compound, space group, method, remark, average volume per atom [A^3/atom]
InGaAl2N4, Amm2, PET-OMAD-S (machine-learned potential), -, 11.9
Fe2CoMn3, P2/m, r²SCAN, not the ground state; doubtful, 10.1